Crystal; Case; Functional; Remark; Result
W(NtBu)2(NMe2)2 adsorbed on amorphous HfO2 with 6.7 OH per nm²; coverage 0.42 × 10¹⁴ cm⁻², molecular state; ωB97M-V//r²SCAN+rVV10; "not checked against measurements; one small patch, and a learned potential made the glass; at best metastable, as a reacted form is lower in r2SCAN+rVV10"; adsorption energy, negative when adsorption is favourable -1.77 eV
HfCp(NMe2)3 adsorbed on bare Si(100), with buckled dimers (p(2×2)); coverage 0.85 × 10¹⁴ cm⁻², molecular state; RPBE-D3//r²SCAN+rVV10; "the same calculation in r2SCAN+rVV10 missed its lab check; partly dissociated, with a bond stretched by over 18%"; adsorption energy, negative when adsorption is favourable -2.56 eV
adsorbed Mo(CO)₆ on Mo(110) with preadsorbed H at 11.4 atoms/nm²; surface cell area 1.75 nm²; r²SCAN+rVV10//rev-vdW-DF2; the same calculation in rev-vdW-DF2 missed its lab check on clean surfaces; "surface binding energy of the adsorbate, Eb (negative if bound) -4.31 eV; change in adsorption energy relative to the clean surface (positive = weaker binding) 0.95 eV"
SiCl₄ adsorbed on α-cristobalite SiO₂(101) with 4.9 × 10¹⁴ single silanols per cm²; coverage 0.61 × 10¹⁴ cm⁻², molecular state; ωB97M-V//r²SCAN+rVV10; the same calculation in r2SCAN+rVV10 missed its lab check; adsorption energy, negative when adsorption is favourable -0.45 eV
In(NMe2)3 adsorbed on hydroxylated α-Al2O3(0001), with 15.3 bridging OH per nm²; coverage 0.73 per nm², intact; HSE06-D3//r²SCAN+rVV10; "not checked against measurements; counts from the monomer, though the vapour can be largely dimers"; adsorption energy, negative when adsorption is favourable -2.48 eV
MoOI4 adsorbed on Si-terminated tetragonal MoSi2(112); -; RPBE//rev-vdW-DF2; "the same calculation in rev-vdW-DF2 missed its lab check; the surface itself rearranges; some starts fell apart, so it may be short-lived"; "surface binding energy of the adsorbate, Eb (negative if bound) -2.41 eV; ΔE_form (ref. Mo(s), HI(g), H₂O(g), H₂(g)) -3.31 eV"
HfBr₄/H/Si₀.₅Ge₀.₅(100)-(2×1) with 1 ML H, i.e. one H per surface dimer atom; coverage 0.82 × 10¹⁴ cm⁻², molecular state; HSE06-D3//r²SCAN+rVV10; "not checked against measurements; one random arrangement of the alloy"; adsorption energy, negative when adsorption is favourable -0.82 eV
Hf(OiPr)4 adsorbed on bare β-Mo2N(001); coverage 0.69 × 10¹⁴ cm⁻², molecular state; r²SCAN+rVV10; "this method missed its lab check; counts from the monomer, though the vapour can be largely dimers; the surface is metastable, as it has a lower form"; adsorption energy, negative when adsorption is favourable -4.82 eV
CF adsorbed on the clean Cu(111) surface; coverage 1.14 × 10¹⁴ cm⁻², molecular state; r²SCAN+rVV10; this method missed its lab check; adsorption energy, negative when adsorption is favourable -3.53 eV
Mo(NtBu)2(NMe2)2 adsorbed on Ru(0001), with a quarter layer of O in hcp hollows (2×2); coverage 0.57 × 10¹⁴ cm⁻², molecular state; r²SCAN+rVV10; not checked against measurements; adsorption energy, negative when adsorption is favourable -3.35 eV